Calculated properties

Ca3Cu2Zn2P4 [No. 164], v_Ca⁰ center (next to 6 Cu and 6 P), supercell of 33 atoms; r2SCAN meta-GGA; mean radial shift ⟨Δr⟩ of the defect's first neighbours (negative if inward) -0.005 Å; max. displacement of host atoms 0.052 Å
KTaS5 [No. 14], v_K⁰ center (9-fold site), supercell of 56 atoms; r2SCAN meta-GGA; mean radial shift ⟨Δr⟩ of the defect's first neighbours (negative if inward) -0.021 Å; max. displacement of host atoms 0.173 Å
CaScAu4Al2 [No. 166], v_Ca⁰ center, supercell of 32 atoms; r2SCAN meta-GGA; mean radial shift ⟨Δr⟩ of the defect's first neighbours (negative if inward) -0.375 Å; max. displacement of host atoms 1.434 Å
Mg7In4Sn [P-3m1], neutral Mg-on-In antisite (site 1 of 2), 48-atom cell; r2SCAN meta-GGA; mean radial shift ⟨Δr⟩ of the defect's first neighbours (negative if inward) 0.013 Å; max. displacement of host atoms 0.042 Å